Q: What does ωB97X-D3(BJ) give for the gas-phase abstraction Co(EtCp)2 + OH → Co(cyclo[C(CH2CH2)CHCHCHCH])(EtCp) + H2O (remark: a species has a lower, rearranged form)?
A: The Hirshfeld charge on the Co in the first product is 0.11 e.